Simulation summary

Q: What does HSE06 hybrid DFT give for Sb [Pm3̄m, No. 221] (r2SCAN structure) (remark: without dispersion, so weakly bound layers or chains may lie too far apart; the lattice has imaginary phonons at 295 K in one or more functionals)?
A: The product ρλ of resistivity and mean free path (constant mean free path) is 7.13 ×10⁻¹⁶ Ω m².

Q: What does r2SCAN meta-GGA give for the ruthenium phosphide Ru₂P [Pnma, No. 62] (r2SCAN structure, axes b < a < c)?
A: The product ρλ of resistivity and mean free path (constant mean free path, along a) is 18.1 ×10⁻¹⁶ Ω m², the product ρλ of resistivity and mean free path (constant mean free path, along b) is 22.6 ×10⁻¹⁶ Ω m², the product ρλ of resistivity and mean free path (constant mean free path, along c) is 22.7 ×10⁻¹⁶ Ω m² and the product ρλ of resistivity and mean free path (constant mean free path, from the conductivity's mean over directions) is 20.9 ×10⁻¹⁶ Ω m².